Calculations on a free-standing 2D crystal of GeTe (germanium telluride) with HSE06 hybrid DFT yield a computed band gap of 0.51 eV. Calculations on a free-standing 2D crystal of BiSbSe3 (+2% in-plane biaxial strain) with r2SCAN meta-GGA yield an energy relative to the unstrained cell of 6.346 meV/atom and a mean in-plane stress, positive in tension of 1.724 N/m.